Calculated properties

amorphous form of InGaZnO4, In atom (bonded to 6 O; 3.95 Å from the defect) at an O vacancy holding one H (charge +1; as H on metal; the missing O was bonded to 2 Ga and 1 Zn; nearest metals Ga at 1.8 Å, Zn at 1.8 Å, Ga at 2.9 Å, Zn at 3.8 Å and Ga at 3.9 Å)
functional: r2SCAN meta-GGA
remark: such values missed their lab check, which had only other elements; a learned potential made the glass
¹¹⁵In quadrupole coupling C_Q (eQV_zz/h): -257 MHz
EFG asymmetry parameter η: 0.73